crystal	case	method	remark	result
diamond (111) face with all top-layer carbon atoms singly terminated by hydrogen	band of the antisymmetric Si-C stretch of CH3 bonded to Si (mixed with the rock of CH3 bonded to Si; 2 modes per cell) at the reacting site after the step C-H* + SiMe3(NMe2) → C-SiMe3* + HNMe2, 0.9 nm² cell	GGA-PBEsol	not checked against measurements; the product may have lower forms; rough, from few k-points	per-cell infrared absorption intensity summed over x and y in the surface plane 43 km/mol
Si(100)-(2×1), with one H on each dimer atom	band of the antisymmetric deformation of CH3 bonded to Al (4 modes per cell) at the reacting site after the step Si-H* + AlMe3 → Si-AlMe2* + CH4, 1.2 nm² cell	GGA-PBEsol	not checked against measurements; the product may have lower forms; rough, from few k-points	per-cell infrared absorption intensity summed over x and y in the surface plane 40 km/mol
hydroxylated α-Al2O3(0001) slab bearing 15.3 bridging OH per square nanometer of surface	band of the O-H stretch of OH bonded to two Al (the lower in wavenumber of 2 such; one mode per cell) at the reacting site before the step O-H* + SiMe3(NMe2) → O-SiMe3* + HNMe2, 1.4 nm² cell	GGA-PBEsol	not checked against measurements	absolute IR intensity A per cell (E-field perpendicular to the surface) 6.8 km/mol
amorphous SiO2 surface with 4.1 OH groups per nm²	band of the bend of OH bonded to Si (the 3rd highest in wavenumber of 4 such; one mode per cell) at the reacting site after the step O-H* + O-MoCl4* → (O)2MoCl3* + HCl (earlier: MoCl5 binds at O-H and loses Cl as HCl), 1.5 nm² cell	GGA-PBEsol	not checked against measurements; one small patch, and a learned potential made the glass; the product may have lower forms	absolute IR intensity A per cell (E-field perpendicular to the surface) 18 km/mol
hydroxylated monoclinic HfO2(-111), with 2.3 terminal OH and 2.3 bridging OH per nm²	band of the bend of OH bonded to two Hf (the higher in wavenumber of 2 such; 2 modes per cell) at the reacting site before the step O-H* + WF6 → O-WF5* + HF, 1.3 nm² cell	rev-vdW-DF2	not checked against measurements	absolute IR intensity A per cell (E-field perpendicular to the surface) 1.4 km/mol
β-Si3N4(0001) with NH2 and NH coverages of 6.0 and 6.0 nm⁻²	band of the bend of CH bonded to two C and Hf (the 5th highest in wavenumber of 5 such; 5 modes per cell) at the reacting site after the step N-H* + Hf(MeCp)2Me(OMe) → N-Hf(MeCp)2(OMe)* + CH4, 1.5 nm² cell	rev-vdW-DF2	not checked against measurements; the product may have lower forms	absolute IR intensity A per cell (E-field perpendicular to the surface) 28 km/mol
clean Si0.5Ge0.5(001)-2×1	band of the scissor of AsH2 bonded to Si (one mode per cell) at the reacting site after the step AsH3(g) → AsH2* + H* (at the two atoms of one dimer (bare Si and bare Si)), 2.5 nm² cell	GGA-PBEsol	not checked against measurements; the product may have lower forms	absolute IR intensity A per cell (E-field perpendicular to the surface) 1.2 km/mol
GaN(0001) surface with 75% of the surface Ga sites terminated by NH2 and 25% by NH3	band of the N-H stretch of hydrogen-bonded NH2 bonded to Ga (3 modes per cell), 1.0 nm² cell	r²SCAN+rVV10	not checked against measurements; the slab has an unscreened polarization field	absolute IR intensity A per cell (E-field perpendicular to the surface) 0.0 km/mol
AlN(10-10), with one NH2 on each top Al and one H on each top N	band of the symmetric N-H stretch of weakly hydrogen-bonded NH2 bonded to Al and Mo (one mode per cell) at the reacting site after the step N-H* + MoO2Cl2 → N-MoO2Cl* + HCl, 0.9 nm² cell	GGA-PBEsol	not checked against measurements; the product may have lower forms	absolute IR intensity A per cell (E-field perpendicular to the surface) 0.2 km/mol
bare buckled-dimer Ge(100)-p(2×2) surface	band of the Ge-Cl stretch of Cl bonded to Ge (one mode per cell) at the reacting site after the step HfCl4 → HfCl3* + Cl*, 1.3 nm² cell	rev-vdW-DF2	not checked against measurements; the product may have lower forms	absolute IR intensity A per cell (E-field perpendicular to the surface) 4.7 km/mol
hydroxylated MgO(111), with 13.1 bridging OH per nm²	band of the O-H stretch of weakly hydrogen-bonded OH bonded to Hf and three Mg (2 modes per cell) at the reacting site after the step O-H* + HfCl4 → O-HfCl3* + HCl, 0.9 nm² cell	rev-vdW-DF2	not checked against measurements; the product may have lower forms	absolute IR intensity A per cell (E-field perpendicular to the surface) 1.4 km/mol
clean Ru(0001)	band of the rock of CH2 bonded to C and S (mixed with the rock of CH3 bonded to C; one mode per cell) at the reacting site after the step EtSH → SEt* + H* (EtSH dissociates at a bond to H), 1.0 nm² cell	GGA-PBEsol	not checked against measurements; the product may have lower forms	absolute IR intensity A per cell (E-field perpendicular to the surface) 0.0 km/mol